Computed values

With PBE, we obtain for a sheet of C (+3% biaxial strain in its plane) (remark: doubtful) an E_vac − E_F of 4.70 eV.

With PBEsol, we obtain for a 2D sheet of GaGeScTe₄ (remark: doubtful) an E_vac − E_F of 5.08 eV.

With LDA, we obtain for a 2D sheet of MoSe₄Sn an E_vac − E_F of 5.49 eV.

Calculations on a sheet of GeSb2Se4 (+2.4% biaxial strain in its plane) with r2SCAN (remark: doubtful) yield an E_vac − E_F of 5.96 eV.

With r2SCAN, we obtain for a 2D sheet of ClOTi (fixed VOCl cell) an E_vac − E_F of 5.18 eV.

Calculations on a sheet of CoBr2 with PBEsol yield an E_vac − E_F of 5.67 eV.

With r2SCAN, we obtain for a 2D sheet of Se₄SnV (in-plane uniaxial ε = -1%, ⊥ shortest lattice translation) an E_vac − E_F of 5.70 eV.

With r2SCAN, we obtain for a 2D sheet of NbSTe (remark: doubtful) an E_vac − E_F of 5.08 eV.

With LDA, we obtain for a 2D sheet of CrS₃Sb (in-plane strain: -1.2%, biaxial) (remark: doubtful) an E_vac − E_F of 5.26 eV.

Calculations on a 2D sheet of FeSe with PBEsol (remark: doubtful) yield an E_vac − E_F of 4.38 eV.

Calculations on a sheet of FeCrO4 (-1.5% uniaxial strain in its plane, at right angles to a shortest lattice vector) with PBE+U (remark: doubtful) yield an E_vac − E_F of 7.52 eV.

Calculations on a 2D sheet of NbSSe (in-plane strain: +1%, biaxial) with r2SCAN (remark: doubtful) yield an E_vac − E_F of 6.01 eV.

Calculations on a 2D sheet of Pt₂S₆W with PBEsol yield an E_vac − E_F of 5.01 eV.

Calculations on a 2D sheet of Nb₂PdTe₆ (in-plane strain: -0.75%, biaxial) with r2SCAN yield an E_vac − E_F of 4.82 eV.

With LDA, we obtain for a sheet of MoSnS4 an E_vac − E_F of 5.81 eV.

Calculations on a 2D sheet of S₄TiV with PBEsol yield an E_vac − E_F of 5.61 eV.

Calculations on a sheet of HfSnS2Se2 (-1% uniaxial strain in its plane, at right angles to a shortest lattice vector) with PBEsol (remark: doubtful) yield an E_vac − E_F of 5.93 eV.

Calculations on a 2D sheet of MoO₆Te (fixed WMoO₆ cell) with r2SCAN (remark: doubtful) yield an E_vac − E_F of 9.91 eV.

With PBE, we obtain for a sheet of TaSnS4 (+2.4% biaxial strain in its plane) an E_vac − E_F of 5.70 eV.

With PBEsol, we obtain for a 2D sheet of MoS₄V (in-plane uniaxial ε = +2%, ⊥ shortest lattice translation) an E_vac − E_F of 6.02 eV.

With PBEsol, we obtain for a 2D sheet of MoTaTe₄ an E_vac − E_F of 5.04 eV.

With PBE+D4, we obtain for a sheet of AgGaSSe (on the lattice of InGaSSe) (remark: doubtful) an E_vac − E_F of 5.29 eV.

Calculations on a 2D sheet of SSeTi with LDA yield an E_vac − E_F of 5.73 eV.

Calculations on a 2D sheet of Se₂Ta (+1.5% uniaxial strain along the shortest lattice vector) with PBEsol yield an E_vac − E_F of 5.51 eV.

With r2SCAN, we obtain for a sheet of CdSiS3 (remark: doubtful) an E_vac − E_F of 5.03 eV.

Calculations on a 2D sheet of HfSe₈Sn₂Zr (ΔL/L_0 = +2.4% along the in-plane direction orthogonal to a shortest lattice vector, other dimensions clamped) with PBEsol yield an E_vac − E_F of 5.82 eV.

With LDA, we obtain for a sheet of NbW2S6 an E_vac − E_F of 6.00 eV.

Calculations on a 2D sheet of S₂SnTe₂Zr (in-plane strain: +1.5%, biaxial) with r2SCAN (remark: doubtful) yield an E_vac − E_F of 5.31 eV.

With r2SCAN, we obtain for a sheet of TaMoSe4 an E_vac − E_F of 5.60 eV.

With PBE, we obtain for a 2D sheet of CdSnTe₂ (fixed SnGeTe₂ cell) an E_vac − E_F of 4.30 eV.

Calculations on a sheet of ReSSe with PBE (remark: doubtful) yield an E_vac − E_F of 4.15 eV.

With r²SCAN+rVV10, we obtain for a sheet of TiSe2 (on the lattice of GeSe2) an E_vac − E_F of 5.43 eV.